First-principles data

## Pm-3m CoAl(110) on P63/mmc AgCoO2(10-10)
r2SCAN+rVV10 results
closest atomic contact across the interface: 1.82 Å
potential step due to the interface dipole: -0.0735 eV

## TiN (100) [Fm-3m]/Ba4As2O (001) [I4/mmm]
r2SCAN+rVV10 results
closest atomic contact across the interface: 2.61 Å
potential step due to the interface dipole: 0.835 eV

## TaN (10-10) [P-62m]/ScAl3N4 (010) [Cm] [wurtzite (11-20)]
r2SCAN+rVV10 results
closest atomic contact across the interface: 1.91 Å
potential step due to the interface dipole: 1.15 eV

## InBi (001) [P4/nmm]/MgCN2 (01-12) [R-3m]
r2SCAN+rVV10 results
closest atomic contact across the interface: 3.41 Å
potential step due to the interface dipole: -0.232 eV

## Nb (110) [Im-3m]/Ba2MgWO6 (110) [Fm-3m]
r2SCAN+rVV10 results
closest atomic contact across the interface: 2.23 Å
potential step due to the interface dipole: 1.74 eV

## Cr3C (001) [Pnma]/HfSe2 (0001) [P-3m1]
r2SCAN+rVV10 results
closest atomic contact across the interface: 2.34 Å
potential step due to the interface dipole: -0.598 eV

## Ti2AlN (0001) [P63/mmc]/InAs (111)A [F-43m]
r2SCAN+rVV10 results
closest atomic contact across the interface: 2.59 Å
potential step due to the interface dipole: 0.762 eV

## P42/mnm CrO2(101) on I4/m Ga2Te5(121)
r2SCAN+rVV10 results
closest atomic contact across the interface: 1.86 Å
potential step due to the interface dipole: 0.489 eV

## Co2Si (100) [Pnma]/GeAsSe (001) [Pnna]
r2SCAN+rVV10 results
closest atomic contact across the interface: 2.20 Å
potential step due to the interface dipole: -0.954 eV

## CuAl (11-2) [C2/m]/CuAlSe2 (101) [I-42d]
r2SCAN+rVV10 results
closest atomic contact across the interface: 2.40 Å
potential step due to the interface dipole: -0.0764 eV

## Ca (111) [Fm-3m]/Bi2Te2Se (0001) [R-3m]
r2SCAN+rVV10 results
closest atomic contact across the interface: 2.92 Å
potential step due to the interface dipole: -1.02 eV

## HfSi (001) [Pnma]/Zn3Mo2O9 (001) [P21/m]
r2SCAN+rVV10 results
closest atomic contact across the interface: 2.03 Å
potential step due to the interface dipole: -0.601 eV

## Cmcm ZrSi2(001) on I41/amd TiO2(112)
r2SCAN+rVV10 results
closest atomic contact across the interface: 1.69 Å
potential step due to the interface dipole: -0.856 eV

## Mo (110) [Im-3m]/Ag2ZnSnS4 (103) [I-42m]
r2SCAN+rVV10 results
closest atomic contact across the interface: 2.41 Å
potential step due to the interface dipole: -1.02 eV

## LaRh2 (110) [Fd-3m]/TiPtGe (110) [F-43m]
r2SCAN+rVV10 results
closest atomic contact across the interface: 2.28 Å
potential step due to the interface dipole: -0.319 eV

## ScPt (110) [Pm-3m]/V2O5 (001) [P21/m]
r2SCAN+rVV10 results
closest atomic contact across the interface: 1.96 Å
potential step due to the interface dipole: -3.45 eV